Computed values

According to LAK with a full core hole on r²SCAN geometries, an O atom (neighbours Ga at 1.89 Å (which has 5 O), In at 2.11 Å (6 O), In at 2.15 Å (6 O)) in In-Ga-O in the amorphous phase (In:Ga at. ratio 3:1) (pristine, quenched model 1, 1 eV broadening, energies calibrated against the measured ZnO peak) (remark: not checked against measurements; a learned potential made the glass) has a peak cross-section of the O K-edge absorption (1st of 2 peaks) of 0.96 Mb and a peak cross-section of the O K-edge absorption (2nd of 2 peaks) of 0.71 Mb.

According to r²SCAN with a full core hole, an O atom (neighbours Ga at 1.84 Å (which has 4 O), Zn at 1.94 Å (4 O), In at 2.14 Å (5 O)) in low-density a-InGaZnO4 model with ρ = 4.75 g·cm⁻³ (pristine, quenched model 1, 1 eV broadening, energies calibrated against the measured ZnO peak) (remark: not checked against measurements; a learned potential made the glass) has a peak cross-section of the O K-edge absorption (1st of 5 peaks) of 0.98 Mb, a peak cross-section of the O K-edge absorption (2nd of 5 peaks) of 0.85 Mb, a peak cross-section of the O K-edge absorption (3rd of 5 peaks) of 0.65 Mb, a peak cross-section of the O K-edge absorption (4th of 5 peaks) of 0.43 Mb and a peak cross-section of the O K-edge absorption (5th of 5 peaks) of 0.53 Mb.

According to LAK with a full core hole on r²SCAN geometries, the mean spectrum of 8 random O atoms in amorphous In-Zn oxide (In:Zn = 1:1) (defect-free, quenched sample 1, 1 eV broadening, energy scale calibrated to ZnO's measured peak) (remark: not checked against measurements; a learned potential made the glass) has a peak cross-section of the O K-edge absorption (1st of 2 peaks) of 0.84 Mb and a peak cross-section of the O K-edge absorption (2nd of 2 peaks) of 0.70 Mb.

At the r²SCAN with a full core hole level, an O atom (neighbours Ga at 1.86 Å (which has 4 O), Ga at 1.90 Å (4 O), Ga at 1.92 Å (4 O); 2.61 Å from the defect) at an O vacancy (charge 0; the missing O was bonded to 2 In and 1 Ga; nearest metals In at 1.6 Å, In at 1.8 Å, Ga at 2.2 Å, Ga at 3.6 Å and Ga at 3.7 Å) in In-Ga-O in the amorphous phase (In:Ga at. ratio 1:1) (spectral broadening 1 eV, measured ZnO peak used as the energy calibration standard) (remark: not checked against measurements; a learned potential made the glass) shows a peak cross-section of the O K-edge absorption (1st of 2 peaks) of 1.50 Mb and a peak cross-section of the O K-edge absorption (2nd of 2 peaks) of 0.39 Mb.

At the LAK with a full core hole on r²SCAN geometries level, an O atom (neighbours Ga at 1.85 Å (which has 4 O), In at 2.06 Å (4 O), In at 2.14 Å (5 O); 2.52 Å from the defect) at an O vacancy (charge 0; the missing O was bonded to 4 In; nearest metals In at 1.8 Å, In at 2.2 Å, In at 2.3 Å, In at 2.5 Å and In at 3.7 Å) in In-Ga-Zn oxide (amorphous, 5:1:3 metal atomic ratio) (spectral broadening 1 eV, measured ZnO peak used as the energy calibration standard) (remark: not checked against measurements; a learned potential made the glass) shows a peak cross-section of the O K-edge absorption (1st of 3 peaks) of 0.85 Mb, a peak cross-section of the O K-edge absorption (2nd of 3 peaks) of 0.60 Mb and a peak cross-section of the O K-edge absorption (3rd of 3 peaks) of 0.43 Mb.

According to r²SCAN with a full core hole, the mean spectrum of 8 random O atoms in In-Zn-O in the amorphous phase (In:Zn at. ratio 1:3) (pristine, quenched model 3, 1 eV broadening, energies calibrated against the measured ZnO peak) (remark: not checked against measurements; a learned potential made the glass) has a peak cross-section of the O K-edge absorption (the only peak) of 0.93 Mb.

At the LAK with a full core hole on r²SCAN geometries level, an O atom (of a hydroxyl; neighbours Zn at 1.94 Å (which has 4 O), Zn at 2.03 Å (5 O), Zn at 2.07 Å (4 O); H at 1.020 Å; 1.02 Å from the defect) at interstitial H (charge +1; as a hydroxyl; nearest metals Zn at 2.2 Å, Zn at 2.4 Å, Zn at 2.4 Å, Ga at 2.6 Å and Zn at 2.8 Å) in In-Ga-Zn oxide (amorphous, 1:3:6 metal atomic ratio) (spectral broadening 1 eV, measured ZnO peak used as the energy calibration standard) (remark: not checked against measurements; a learned potential made the glass; includes a lasting rearrangement of the glass) shows a peak cross-section of the O K-edge absorption (the only peak) of 1.33 Mb.

According to LAK with a full core hole on r²SCAN geometries, an O atom (neighbours Ga at 1.87 Å (which has 4 O), Ga at 1.97 Å (5 O), Zn at 2.00 Å (4 O), In at 2.63 Å (6 O)) in In-Ga-Zn oxide (amorphous, 3:1:2 metal atomic ratio) (pristine, quenched model 4, 1 eV broadening, energies calibrated against the measured ZnO peak) (remark: not checked against measurements; a learned potential made the glass) has a peak cross-section of the O K-edge absorption (1st of 2 peaks) of 1.09 Mb and a peak cross-section of the O K-edge absorption (2nd of 2 peaks) of 0.91 Mb.

According to r²SCAN with a full core hole, an O atom (neighbours Ga at 1.86 Å (which has 4 O), Zn at 1.99 Å (4 O), In at 2.17 Å (4 O), Zn at 2.21 Å (5 O); 3.74 Å from the defect) at an O vacancy (charge 0; the missing O was bonded to 2 In and 2 Zn; nearest metals Zn at 1.7 Å, In at 1.8 Å, In at 2.5 Å, Zn at 2.6 Å and Zn at 3.5 Å) in In-Ga-Zn oxide (amorphous, 1:1:2 metal atomic ratio) (spectral broadening 1 eV, measured ZnO peak used as the energy calibration standard) (remark: not checked against measurements; a learned potential made the glass) has a peak cross-section of the O K-edge absorption (the only peak) of 1.21 Mb.

According to r²SCAN with half a core hole, an O atom (of a hydroxyl; neighbours In at 2.28 Å (which has 6 O), In at 2.30 Å (6 O), In at 2.31 Å (6 O); H at 0.977 Å; 0.98 Å from the defect) at interstitial H (charge +1; as a hydroxyl; nearest metals In at 2.6 Å, Zn at 2.7 Å, In at 2.7 Å, Ga at 2.7 Å and In at 2.8 Å) in amorphous In-Ga-Zn oxide (In:Ga:Zn = 3:1:1) (1 eV broadening, energy scale calibrated to ZnO's measured peak) (remark: not checked against measurements; a learned potential made the glass) has a peak cross-section of the O K-edge absorption (1st of 2 peaks) of 1.05 Mb and a peak cross-section of the O K-edge absorption (2nd of 2 peaks) of 1.08 Mb.

According to LAK with a full core hole on r²SCAN geometries, an O atom (neighbours Ga at 1.88 Å (which has 5 O), Zn at 1.93 Å (4 O), In at 2.06 Å (5 O)) in In-Ga-Zn oxide (amorphous, 1:1:4 metal atomic ratio) (pristine, quenched model 1, 1 eV broadening, energies calibrated against the measured ZnO peak) (remark: not checked against measurements; a learned potential made the glass) has a peak cross-section of the O K-edge absorption (1st of 3 peaks) of 0.87 Mb, a peak cross-section of the O K-edge absorption (2nd of 3 peaks) of 0.68 Mb and a peak cross-section of the O K-edge absorption (3rd of 3 peaks) of 0.70 Mb.

According to r²SCAN with half a core hole, an O atom (neighbours Ga at 1.83 Å (which has 4 O), In at 2.07 Å (5 O), In at 2.19 Å (6 O)) in amorphous In-Ga-Zn oxide (In:Ga:Zn = 5:1:6) (defect-free, quenched sample 2, 1 eV broadening, energy scale calibrated to ZnO's measured peak) (remark: not checked against measurements; a learned potential made the glass) has a peak cross-section of the O K-edge absorption (1st of 3 peaks) of 1.00 Mb, a peak cross-section of the O K-edge absorption (2nd of 3 peaks) of 0.91 Mb and a peak cross-section of the O K-edge absorption (3rd of 3 peaks) of 0.72 Mb.

According to r²SCAN with a full core hole, an O atom (neighbours Ga at 1.88 Å (which has 5 O), Zn at 1.91 Å (4 O), Ga at 2.00 Å (5 O), In at 2.19 Å (6 O)) in In-Ga-Zn oxide (amorphous, 1:3:2 metal atomic ratio) (pristine, quenched model 3, 1 eV broadening, energies calibrated against the measured ZnO peak) (remark: not checked against measurements; a learned potential made the glass) has a peak cross-section of the O K-edge absorption (1st of 2 peaks) of 1.19 Mb and a peak cross-section of the O K-edge absorption (2nd of 2 peaks) of 0.82 Mb.

According to r²SCAN with half a core hole, an O atom (of a hydroxyl; neighbours Ga at 1.96 Å (which has 5 O), In at 2.37 Å (5 O), In at 2.40 Å (6 O); H at 0.976 Å; 0.98 Å from the defect) at interstitial H (charge +1; as a hydroxyl; nearest metals Ga at 2.4 Å, In at 2.6 Å, In at 2.7 Å, In at 3.0 Å and Ga at 3.3 Å) in In-Ga-Zn oxide (amorphous, 2:2:1 metal atomic ratio) (spectral broadening 1 eV, measured ZnO peak used as the energy calibration standard) (remark: not checked against measurements; a learned potential made the glass; includes a lasting rearrangement of the glass) has a peak cross-section of the O K-edge absorption (1st of 5 peaks) of 1.07 Mb, a peak cross-section of the O K-edge absorption (2nd of 5 peaks) of 1.18 Mb, a peak cross-section of the O K-edge absorption (3rd of 5 peaks) of 0.88 Mb, a peak cross-section of the O K-edge absorption (4th of 5 peaks) of 0.73 Mb and a peak cross-section of the O K-edge absorption (5th of 5 peaks) of 0.59 Mb.

At the LAK with a full core hole on r²SCAN geometries level, an O atom (of a hydroxyl; neighbours Zn at 1.99 Å (which has 4 O), Zn at 2.03 Å (4 O), Zn at 2.09 Å (4 O); H at 0.967 Å; 0.97 Å from the defect) at interstitial H (charge +1; as a hydroxyl; nearest metals Zn at 2.5 Å, Zn at 2.5 Å, Zn at 2.5 Å, Ga at 3.2 Å and Ga at 3.2 Å) in In-Ga-Zn oxide (amorphous, 1:2:1 metal atomic ratio) (spectral broadening 1 eV, measured ZnO peak used as the energy calibration standard) (remark: not checked against measurements; a learned potential made the glass) shows a peak cross-section of the O K-edge absorption (1st of 2 peaks) of 1.36 Mb and a peak cross-section of the O K-edge absorption (2nd of 2 peaks) of 0.52 Mb.

At the r²SCAN with half a core hole level, an O atom (neighbours In at 2.12 Å (which has 5 O), In at 2.13 Å (5 O), In at 2.19 Å (6 O), In at 2.26 Å (6 O)) in amorphous In2O3 (defect-free, quenched sample 4, 1 eV broadening, energy scale calibrated to ZnO's measured peak) (remark: not checked against measurements; a learned potential made the glass) shows a peak cross-section of the O K-edge absorption (1st of 3 peaks) of 1.10 Mb, a peak cross-section of the O K-edge absorption (2nd of 3 peaks) of 1.06 Mb and a peak cross-section of the O K-edge absorption (3rd of 3 peaks) of 0.36 Mb.

According to r²SCAN with half a core hole, an O atom (neighbours Ga at 1.82 Å (which has 4 O), Ga at 1.88 Å (5 O), Ga at 1.97 Å (6 O)) in a-Ga2O3 (pristine, quenched model 2, 1 eV broadening, energies calibrated against the measured ZnO peak) (remark: not checked against measurements; a learned potential made the glass) has a peak cross-section of the O K-edge absorption (1st of 3 peaks) of 1.33 Mb, a peak cross-section of the O K-edge absorption (2nd of 3 peaks) of 0.98 Mb and a peak cross-section of the O K-edge absorption (3rd of 3 peaks) of 0.71 Mb.

At the LAK with a full core hole on r²SCAN geometries level, an O atom (neighbours In at 2.07 Å (which has 6 O), In at 2.11 Å (5 O), In at 2.12 Å (5 O)) in In-Ga-Zn oxide (amorphous, 2:1:1 metal atomic ratio) (pristine, quenched model 4, 1 eV broadening, energies calibrated against the measured ZnO peak) (remark: not checked against measurements; a learned potential made the glass) shows a peak cross-section of the O K-edge absorption (1st of 4 peaks) of 0.89 Mb, a peak cross-section of the O K-edge absorption (2nd of 4 peaks) of 0.63 Mb, a peak cross-section of the O K-edge absorption (3rd of 4 peaks) of 0.56 Mb and a peak cross-section of the O K-edge absorption (4th of 4 peaks) of 0.51 Mb.

At the r²SCAN with half a core hole level, an O atom (neighbours Ga at 1.82 Å (which has 4 O), Zn at 1.85 Å (4 O), In at 2.22 Å (4 O); 3.37 Å from the defect) at an O vacancy (charge 0; the missing O was bonded to 3 In and 1 Ga; nearest metals Ga at 1.5 Å, In at 1.8 Å, In at 2.3 Å, In at 2.8 Å and In at 3.8 Å) in amorphous In-Ga-Zn oxide (In:Ga:Zn = 4:1:1) (1 eV broadening, energy scale calibrated to ZnO's measured peak) (remark: not checked against measurements; a learned potential made the glass) shows a peak cross-section of the O K-edge absorption (1st of 3 peaks) of 0.91 Mb, a peak cross-section of the O K-edge absorption (2nd of 3 peaks) of 0.97 Mb and a peak cross-section of the O K-edge absorption (3rd of 3 peaks) of 0.58 Mb.